Simulation summary

NaCaI3 (space group R3c) was studied in G0W0 with spin-orbit coupling, where its calculated band gap E_g equals 6.02 eV.
manganese antimony nitride (space group P-4m2) was studied in r2SCAN, where its largest site-resolved magnetic moment equals 3.78 μ_B, its magnetic polarization J equals 0.00 T, its modulus of the electron spin polarization P(E_F) equals 0.00 % and its lowest energy among non-FM spin configurations, referenced to FM equals -338 meV per magnetic atom. In the lab, Mn3SbN (T1 tetragonal (c/a > 1), P4/mmm) shows an ordered moment of 4.3 μB (for Mn, Mn(I,II) sites, total moment, neutron diffraction).
Within SCAN, Nb2O7Tl2 (space group Imma) is found to have a crystal density of 7.82 g/cm³.
GaLaO (space group P4/nmm) was studied in r2SCAN, where its ΔH_f equals -2.16 eV/atom.
Within r2SCAN+rVV10, Ga3Mo4Se10Te (space group P321) (non-spin-polarized) is found to have a crystal density of 6.04 g/cm³ and a cohesive energy of 4.15 eV/atom.
InIr4Li5Sc4Sn5Ti (space group I-4) was studied in r2SCANh (remark: without LO-TO splitting), where its highest-frequency Γ mode without LO–TO splitting equals 410 1/cm.
Within r2SCAN, SiAs (space group P21/m) is found to have a mean atomic volume of 24.9 Å3/atom.
Within r2SCAN+rVV10, AsGaV6 (space group F4_132) is found to have a highest Γ-point phonon frequency without LO–TO splitting of 285 1/cm.
Within r2SCAN+rVV10, a Br5LaTl2(001) slab (space group Pnma) is found to have a surface energy per unit area of 0.28 J/m^2.
Within r2SCAN, Pb2Pt3S2 (space group R-3m) is found to have a net spin moment of 0.00 Bohr magnetons per atom.
Within r2SCAN+rVV10, Bi2HgO4 (space group C2/m) is found to have a calculated direct gap E_g^dir of 2.68 eV.
Within r2SCAN+rVV10, As2SSe2 (space group R-3m) is found to have a net spin moment of 0.00 Bohr magnetons per atom.
Within r2SCAN+U, harmonic, Cu3K5O4 (space group P-1) is found to have a lowest q = 0 optical phonon wavenumber at the r2SCAN+U level (negative for an unstable mode) of 29 1/cm, a highest zone-centre mode frequency from r²SCAN+U, neglecting LO–TO splitting of 624 1/cm, a r2SCAN+U frequency of the lowest cell-doubling zone-boundary phonon (imaginary modes listed as negative) of 15 1/cm, a r2SCAN+U most negative phonon frequency (0 if no imaginary modes) of 0 1/cm, an upper limit of the r²SCAN+U phonon spectrum of 655 1/cm and an average phonon frequency (r2SCAN+U) of 217 1/cm.
Within HSE06, beryllium diphosphide (space group P2_1/c) is found to have a calculated direct gap E_g^dir of 1.77 eV, a crystal density of 2.43 g/cm³ and an energy relative to the most stable decomposition products of -227 meV per atom. As measured, BeP2 (phase not stated) has a density of 2.49 g/cm³.
rutile stannic oxide was studied in ensemble Monte Carlo (on r2SCAN's valleys corrected by HSE06), where its mean electron velocity over the first 50 nm of travel (E = 300 kV/cm) equals 2.78 10⁷ cm/s and its electron drift velocity under an applied field of 300 kV/cm equals 2.91 10⁷ cm/s.
Within r2SCAN, HgIn2Te4 (space group R3) is found to have a bulk modulus B_0 of 20 GPa. When HgIn2Te4 (defect stannite, I-42m) is measured, the bulk modulus is 29.9 GPa (single crystal, 77 K or room temperature, ultrasonic pulse superposition).